[LAK on r²SCAN geometries] In-Ga-Zn oxide (amorphous, 1:1:2 metal atomic ratio), Zn atom (bonded to 4 O; 2.96 Å from the defect) at interstitial H (charge -1; as a hydroxyl; nearest metals Ga at 2.4 Å, In at 2.7 Å, In at 2.8 Å, Zn at 3.0 Å and In at 3.0 Å) (remark: such values missed their lab check; a learned potential made the glass; it may ionize in a larger cell; metals trap two of the electrons, and in HSE06 such forms are almost never as stable as charge +1; includes a lasting rearrangement of the glass): quadrupole coupling C_Q of ⁶⁷Zn = -28.6 MHz
[r²SCAN+rVV10] bare Mo(110) slab, surface Mo atom (bonded to 10 Mo, and to B and Cl of the adsorbate; level with the adsorbate-free surface's top heavy atom; one of 2 alike) beside the adsorbed product of the step BCl3 → BCl2* + Cl*, at a coverage of 0.89/nm² (remark: the product may have lower forms): shortest bond length Mo-Mo = 2.61 Å, longest bond length Mo-Mo = 3.23 Å, bond length Mo-B (to the adsorbate) = 2.45 Å, bond length Mo-Cl (to the adsorbate) = 2.58 Å
[DFT-r2SCAN] Ru (P63/mmc), free-standing 1.17 nm thick (10-10) film, 10 atomic layers, both faces Ru-terminated and cut 0.78 Å above the next layer, with 8.7 N atoms/nm² adsorbed in an ordered layer on the top face, 300 K, current along [0001] (remark: not checked against measurements; magnetic here, unlike the bulk, perhaps spuriously; functionals differ widely on its moments): ballistic conductance per width = 13.1 G₀/nm, ballistic conductance per cross-sectional area = 0.867 ×10¹⁵ S/m², ratio to the bulk's ballistic conductance per area = 0.516, ratio to the bulk's conductivity (at the same constant relaxation time) = 0.257, share of the ballistic conductance in the majority spin channel = 54 %, ratio to the clean film's ballistic conductance (along the same crystal direction) = 0.808
[RPBE//rev-vdW-DF2] step in which adsorbed C2H5 and adsorbed O react to give adsorbed CH3CH and adsorbed OH on Cu(111) (remark: not checked against measurements): reaction energy (each species adsorbed separately) = 0.16 eV